PBEsol on r2SCAN+rVV10 geometries predicts that a wurtzite AlN (11-20) slab model (space group P63mc, 10 cation layers, no substrate) (with 1 adsorbed HF per face in a 27 Å² surface unit cell) (remark: not checked against measurements; sensitive to the arrangement of H) has a magnitude of the difference between its faces' vacuum levels of 0.01 eV.